sodium neptunium bromide (Na2NpBr6) in P42/mnm, 237Np Mössbauer spectroscopy by r2SCAN => Np Mössbauer shift δ (w.r.t. NpAl2) -2 mm/s
La-Rh-Sn-Bi compound La2Rh4Sn3Bi in P-4m2 by r2SCAN => width of the photon-energy range with hyperbolic dispersion 0.00 eV, interband ε2 averaged over 800–2500 nm 36
Ba2In2Sb3 in C2/m by r2SCAN+rVV10 => density of states at the Fermi energy including spin-orbit interaction 0.17 per eV per atom
Dy2Co(SO4)2(TeO3)2 in P-1 by r2SCAN+U => average spin moment per Co atom including induced moments 3 Bohr magnetons
Cu3Zn(P2O7)2 in P21/c by r2SCAN+U => computed energy band gap 2.23 eV
niobium nickel antimonide (NbNi12Sb3) in P4/mmm by r2SCAN => d ln M/d ln V 5.03, bulk modulus (K) 191 GPa
Tl2Cu3(SeO3)6 in P-1 by r2SCAN => enthalpy of formation -0.81 eV/atom
silver niobium fluoride (AgNbF6) in P42/mcm by r2SCAN => mean Bader charge on silver atoms 0.88 e, mean Bader charge on niobium atoms 3.16 e, mean Bader charge on fluorine atoms -0.67 e
K3La3SnS8 in R-3m by r2SCAN+rVV10 => main component Vzz of the EFG tensor at K -1.76 ×10²¹ V/m², asymmetry parameter of the electric field gradient at K 0.09, abs(CQ) for K 2.57 MHz, highest ν_NQR(K) 1.29 MHz, main component Vzz of the EFG tensor at La 10.5 ×10²¹ V/m², asymmetry parameter of the electric field gradient at La 0.26
Nb-Rh-Zn compound Nb6RhZn in I4/mmm by r2SCAN => width of the photon-energy range with hyperbolic dispersion 0.00 eV, interband ε2 averaged over 800–2500 nm 64
Sc-Ni-Ir-In compound Sc2NiIrIn4 in Amm2 by r2SCAN => shear modulus G 33.7 GPa, E 91.3 GPa, ν 0.35, calculated density 8.43 g/cm³, bulk modulus (K) 104 GPa, universal anisotropy index A^U 3.0
barium hafnium fluoride (Ba3HfF10) in Cmcm by r2SCAN shifted to the HSE06 gap => optical absorption edge at 1 μm⁻¹ (direct transitions only) 9.07 eV, computed blueshift of the absorption onset from the bandgap 0.12 eV, optical absorption edge at 10 μm⁻¹ (direct transitions only) 10.18 eV, direct contribution to the absorption coefficient at 589 nm 0.00 per μm, photovoltaic efficiency limit of a 0.5 μm film from direct optical transitions 0.0 %
ordered W0.75Mo0.25Te0.5Se1.5 in P3m1 by HSE06 => computed minimum direct band gap 0.90 eV, computed fundamental gap including spin–orbit effects 0.60 eV, computed SOC-corrected minimum direct gap 0.60 eV
barium aluminum phosphide (Ba4AlP4) in P42/nmc by r2SCAN+rVV10 => cell volume per atom 31.4 A^3/atom
calcium manganese nitride (Ca2Mn2N3) in C2/m by r2SCAN => imaginary part of the dielectric constant due to interband transitions at 0.5 eV 0.01, imaginary part of the dielectric constant due to interband transitions at 0.75 eV 8.2, imaginary part of the dielectric constant due to interband transitions at 1 eV 17, imaginary part of the dielectric constant due to interband transitions at 1.25 eV 3.9, imaginary part of the dielectric constant due to interband transitions at 1.5 eV 5.0, imaginary part of the dielectric constant due to interband transitions at 2 eV 13
Ca-Pt-Au compound Ca5PtAu2 in Pbam by r2SCAN => plasma energy 3.03 eV, rms Fermi velocity ⟨v_F²⟩^(1/2) 4.39 ×10⁵ m/s, resistivity–mean free path product (ρλ) 25.0 ×10⁻¹⁶ Ω m², lowest plasma frequency ωp 2.55 eV, highest plasma frequency ωp in any direction 3.27 eV, figure of merit ρλ along the optimal transport axis 22.0 ×10⁻¹⁶ Ω m²
Bi3O3S in R-3 by r2SCAN => ratio of absorption cross-section to particle volume for a small sphere suspended in water at wavelengths of 400 to 700 nm 8.4 μm²/μm³, ratio of absorption cross-section to particle volume for a small sphere suspended in water at wavelengths of 700 to 1350 nm 11 μm²/μm³
calcium tin oxide (CaSnO3) in Pnma by r2SCAN => rate of change of the band gap with pressure 59.2 meV/GPa, computed band-gap deformation potential dE_g/d ln V -9.84 eV, computed direct band gap deformation potential ∂Eg,dir/∂ln V -10.3 eV, bulk modulus (K) 166 GPa [observed: bulk modulus = 163 GPa (GdFeO3-type perovskite, isothermal, from high-pressure compression)]
potassium manganese molybdenum oxide (KMnMo2O8) in P-1 by r2SCAN+U => K 3p orbital occupancy per atom 6.0, centre of gravity of the occupied K 3p states with respect to the top of the valence band -11.55 eV, Mn 3d orbital occupancy per atom 4.8, centre of gravity of the occupied Mn 3d states with respect to the top of the valence band -3.52 eV, Mo 4d orbital occupancy per atom 3.4, centre of gravity of the occupied Mo 4d states with respect to the top of the valence band -4.37 eV
CaPdCu4 in F-43m by r2SCAN => main component Vzz of the EFG tensor at Ca 0.00 ×10²¹ V/m², main component Vzz of the EFG tensor at Pd 0.00 ×10²¹ V/m², main component Vzz of the EFG tensor at Cu -3.72 ×10²¹ V/m², asymmetry parameter of the electric field gradient at Cu 0.00, abs(CQ) for Cu 19.8 MHz, highest ν_NQR(Cu) 9.88 MHz
Am2Zr7O16 in R-3 by r2SCAN => effective density of states for holes at room temperature 1.6e+21 cm^-3, spacing between the uppermost valence band and the next one of like spin 0.00 eV
yttrium scandium telluride (Y2ScTe3) in Immm by r2SCAN+rVV10 => worst-axis resistivity scaling figure of merit ρ0 × λ 19.3 ×10⁻¹⁶ Ω m²
BaSr2Ga2Al3 in P63/mmc by r2SCAN => spectral reflectance R(λ) at 450 nm 50 %, spectral reflectance R(λ) at 550 nm 55 %, spectral reflectance R(λ) at 633 nm 55 %, spectral reflectance R(λ) at 650 nm 55 %
La2AsSe in R-3m by r2SCAN+rVV10 => ratio of absorption cross-section to particle volume for a small sphere suspended in water at wavelengths of 400 to 700 nm 8.9 μm²/μm³, ratio of absorption cross-section to particle volume for a small sphere suspended in water at wavelengths of 700 to 1350 nm 22 μm²/μm³